Ag2 Ge3 Rh1 Sc3 (Amm2, no. 38) by GGA-PBEsol (remark: doubtful: the cell and its end members may not have kept one structure) => ΔH_mix relative to ScRhGe (P-62m) and ScAgGe (P-62m) 24.77 meV per atom